Computed values

Within LAK ΔSCF on r2SCAN geometries, a Zn atom (neighbours O at 1.90, 1.92 and 1.94 Å; nearest metal Zn at 2.77 Å; 2.52 Å from the defect) at an O vacancy (charge +2; the missing O was bonded to 2 In and 1 Zn; nearest metals In at 2.2 Å, In at 2.3 Å, Zn at 2.5 Å, Zn at 2.9 Å and Ga at 3.5 Å) in amorphous In-Ga-Zn oxide (In:Ga:Zn = 2:1:2) (remark: not checked against measurements; a learned potential made the glass; without the cell's charged background, about 0.2 eV higher per unit of positive charge) is found to have a Zn 2p core-level shift (CLS) from the mean Zn binding energy in the pristine film of 1.19 eV. Within HSE06 ΔSCF on r2SCAN geometries, a Zn atom (neighbours O at 1.89, 1.93, 1.99 and 2.07 Å; nearest metal Zn at 2.82 Å; 2.58 Å from the defect) at interstitial H (charge +1; as a hydroxyl; nearest metals Zn at 2.3 Å, Zn at 2.3 Å, Zn at 2.6 Å, Zn at 2.9 Å and In at 3.0 Å) in a-InZnO (In:Zn = 1:1) (remark: not checked against measurements; a learned potential made the glass; without the cell's charged background, about 0.2 eV higher per unit of positive charge) is found to have a Zn 2p core-level shift (CLS) from the mean Zn binding energy in the pristine film of 0.25 eV.